## monoclinic BeAl2S4 (Pc)
hybrid DFT (HSE06) results
calculated bandgap energy: 4.54 eV

## monoclinic Cs6GaBi3 (P21/m)
hybrid DFT (HSE06) results
calculated bandgap energy: 0.68 eV

## orthorhombic KNaS (Pnma)
HSEsol results
calculated bandgap energy: 3.61 eV

## rhombohedral Sr2GaTaO6 (R-3)
DFT (r2SCAN) results
calculated bandgap energy: 4.66 eV